First-principles data

gas-phase reaction BH3 → BH + H2 by optB88-vdW//PBE0-D3(BJ) (remark: not checked against measurements) -> reaction enthalpy at 298 K 352.3 kJ mol⁻¹
abstraction Al(CH3)3(g) + OH(g) → Al(CH2)(CH3)2(g) + H2O(g) by PW6B95-D3(BJ)//ωB97X-D3(BJ) -> enthalpy of reaction at 298 K -77.4 kJ mol⁻¹